Computed values

r²SCAN+rVV10 predicts that a bilayer of GaSe-type Ga2SeTe (Te-Ga-Ga-Se from the bottom) on ZrSe2 in AbC BaaB stacking (sites lettered from the bottom, anions in capitals, strained to a common lattice) (remark: not checked against measurements; rough, as the gap is nearly or fully closed) has an energy relative to AbC AccA stacking of 20.49 meV per unit cell, a vdW gap d$_{vdW}$ (atomic plane to atomic plane) of 3.430 Å, an electrostatic potential jump from the vacuum below to the vacuum above of -287.4 mV, a rigid-layer shear mode frequency of 9.9 cm⁻¹, a rigid-layer LBM frequency of 25.7 cm⁻¹ and an electron transfer from the bottom layer to the top layer of -1.84 ×10¹² cm⁻².